Calculated properties

| Crystal | Method | Remark | ΔE_rxn (species adsorbed separately) [eV] |
|---|---|---|---|
| surface reaction RhF6(ads) + Al(ads) → RhF5(ads) + AlF(ads) on Al/Rh-terminated RhAl(110) | optB88-vdW//rev-vdW-DF2 | this method puts whole depositions too far uphill | -4.83 |